Computed values

Experiment gives BaSi2 (Pnma) a thermal conductivity of 1.55 W/(m K) (293 K, approximate). orthorhombic BaSi2 (temperature: 300) was studied in DFT-HSE06, where its lattice thermal conductivity along the c axis at room temperature (BTE, HSE06) equals 1.32 W/m-K.

Within DFT-HSE06, Y4O4S3 in Amm2 (temperature: 300) is found to have a lattice thermal conductivity along the c axis at room temperature (BTE, HSE06) of 3.51 W/m-K.

Within DFT-HSE06, PtTiO4 in Cmmm (temperature: 300) is found to have a lattice thermal conductivity along the c axis at room temperature (BTE, HSE06) of 41.96 W/m-K.

Within DFT-HSE06, NaLiBaGa2O2N2 in P2/m (temperature: 300) is found to have a lattice thermal conductivity along the c axis at room temperature (BTE, HSE06) of 3.26 W/m-K.

Within DFT-HSE06, SrThV2O8 in I-4 (temperature: 300) is found to have a lattice thermal conductivity along the c axis at room temperature (BTE, HSE06) of 2.60 W/m-K.

Within DFT-HSE06, GaSbO4 in Cmmm (temperature: 300) is found to have a lattice thermal conductivity along the c axis at room temperature (BTE, HSE06) of 44.54 W/m-K.

ScRh(BO3)2 in R-3 (temperature: 300) was studied in DFT-HSE06, where its lattice thermal conductivity along the c axis at room temperature (BTE, HSE06) equals 21.10 W/m-K.

CdAu2SnS4 in C2/m (temperature: 300) was studied in DFT-HSE06, where its lattice thermal conductivity along the c axis at room temperature (BTE, HSE06) equals 2.37 W/m-K.